DFT results

YAlO3 (space group Pnma) by r2SCAN meta-GGA → ρ 5.35 g/cm^3, energy above the lowest-energy combination of other phases -2 meV per atom, energy of cohesion 6.88 eV/atom [expt.: density = 5.37 g/cm³ (perovskite, single crystal)]
thenardite (Na2SO4), (010) surface plane by HSE06, as a correction to r²SCAN+rVV10 → ionization energy I from DFT-HSE06 8.29 eV, EA (HSE06) 1.03 eV
Co15Ru15In2Al28 (space group P4/mmm) by r2SCAN meta-GGA → atomic volume 12.6 Å3/atom
PtGe3O8(110) surface (space group P-421m) by r2SCAN meta-GGA → E_vac − E_F 7.35 eV
YbAl2O4 (space group P21) by HSE06 hybrid DFT → theoretical band gap 1.67 eV
Mn8SnC4 (space group I4/m) by r2SCAN meta-GGA → formation energy from the elements -0.04 eV/atom
LuInF6 (space group Pmn21), (100) surface by r2SCAN meta-GGA → adsorption energy of CO calculated with this run's functional -0.36 eV
SrCa3LaYHf8Cu3Te6 (space group I4/mmm) by r2SCAN meta-GGA → theoretical band gap 0.00 eV